Computed values

| Formula | System | Theory | Bader charge of one Hf atom 3.6 Å from the defect center [e] | Bader charge of one O atom 3.7 Å from the defect center [e] | Bader charge of one O atom 4.0 Å from the defect center [e] | Bader charge of one Hf atom 5.4 Å from the defect center [e] |
|---|---|---|---|---|---|---|
| m-hafnium dioxide | Zr atom occupying a Hf lattice site next to a F interstitial (Zr<sub>Hf</sub>–F<sub>i</sub>), in the q = -1 charge state | r²SCAN | 2.63 | -1.35 | -1.27 | 2.64 |